Simulation summary

| formula | symmetry | system | experiment | functional | remark | result |
|---|---|---|---|---|---|---|
| Y6Pd2LiZn3 | I4mm | - | - | GGA-PBEsol | - | atomic volume 21.7 A^3/atom |
| MgO₂Zn | P4/nmm | at p = 4 GPa | - | rMS-RPBEl | - | atomic volume 9.7 A^3/atom |
| In₂Sn₂Te₅ | P-3m1 | - | - | r2SCAN+rVV10 | - | ΔHf -0.33 eV atom⁻¹ |
| CoSb2-type IrN₂ | - | - | - | HSE | without LO-TO splitting | maximum zone-center phonon frequency (no LO-TO splitting) 973 cm⁻¹ |
| SSc₄Se₃Te₂ | C2 | (010) plane strained biaxially by +1% | - | HSE03+SOC | - | atomic volume 26.9 A^3/atom |
| TiAl3-type Pt₃V | - | under biaxial strain of +3% in the (100) plane, other dimensions fixed | - | MACE-MPA-0 (machine-learned potential) | - | E(ε) − E(0) 42.37 meV per atom; half-trace of the in-plane stress tensor (compression negative) 13.72 GPa |
| Ba₂In₂O₅ | P4/mmm | - | - | r²SCAN | - | ρ_calc 6.529 g/cc; average nearest-neighbor distance 2.274 Å; lattice parameter along the a axis 4.217 Å; c 8.357 Å; mean In-site bond distance (CN = 5) 2.118 Å |
| CoIn₄ | Pm-3m | - | - | GGA-PBEsol | - | ΔHf 0.06 eV atom⁻¹ |
| LaHgAsO | P4/nmm | - | - | GGA-PBEsol | - | ΔHf -1.70 eV atom⁻¹ |
| F₂HK | R-3m | - | F2HK (I4/mcm): formation enthalpy = -222.6 kcal/mol, or -2.413 eV/atom (298 K) | SevenNet-l3i5 (machine-learned potential) | - | ΔHf -2.32 eV atom⁻¹ |
| NaZnSO4F | C2/c | - | - | GGA-PBEsol | - | atomic volume 11.7 A^3/atom |
| HI₂K | I4/mcm | - | - | r2SCAN+D3(BJ)-ATM | - | CBM effective mass 0.77 m0 |
| FeRbSe₂ | C2/c | (010) plane strained biaxially by -0.8% | - | HSE | - | longest Fe–X distance (X = first-shell neighbor) 2.382 Å; relative change in the (010) interplanar spacing 0.549 % |
| F₆MgTi | Fm-3m | - | - | r²SCAN | doubtful | CBM effective mass 6.21 m0 |
| CdCoOS | P4/nmm | - | - | HSE | doubtful: the run may have ended in a false, metastable or unconverged electronic or spin state | lowest optical-branch frequency at the BZ center (negative for an imaginary mode) -870.4 cm⁻¹ |
| BaO₆PbS | P312 | - | - | TASK | - | CBM effective mass 0.62 m0 |
| InAlBAs3 | Cm | - | - | PET-MAD-S 1.6 (machine-learned potential) | - | atomic volume 21.0 A^3/atom |
| Pd3Au | I4/mmm | at 4 GPa | - | MS1 | - | near-Fermi-level density of states (DOS, window half-width ≈ 0.2 eV) 1.395 states/eV per atom; average band velocity magnitude at EF 2.704 10⁵ m/s |
| B₂PSb | R3m | (11-20) plane strained biaxially by +1.5% | - | PBEsol on HSE06 bands with spin–orbit coupling | doubtful | isotropically averaged hole mobility (T = 300 K) 2371 cm²/Vs; ⟨μh⟩ in the strained plane (300 K) 1562 cm²/Vs; out-of-plane hole mobility at 300 K (normal to the strain plane) 3988 cm²/Vs |
| MgSnF6 | Fm-3m | - | - | LAK | - | ΔHf -3.27 eV atom⁻¹ |
| Al₃Ca | Fm-3m | keeping the CaMg₃ lattice | - | r²SCAN | doubtful | near-Fermi-level density of states (DOS, window half-width ≈ 0.2 eV) 0.643 states/eV per atom; average band velocity magnitude at EF 8.257 10⁵ m/s |
| LaMnSi3 | I4mm | - | - | HSE | - | lowest optical-branch frequency at the BZ center (negative for an imaginary mode) 138.8 cm⁻¹ |
| AlAs₃Ga₃Sb | P3m1 | - | - | optB88-vdW | - | G_VRH 34.90 GPa; Young's modulus E in the Hill approximation 86.56 GPa; single-crystal elastic constant C11 106.1 GPa; single-crystal elastic constant C12 36.92 GPa; single-crystal elastic constant C13 22.04 GPa; single-crystal elastic constant C33 125.3 GPa |
| Ag₄Bi₃InSb₄ | Pm | - | - | GGA-PBEsol | - | incompressibility 74 GPa |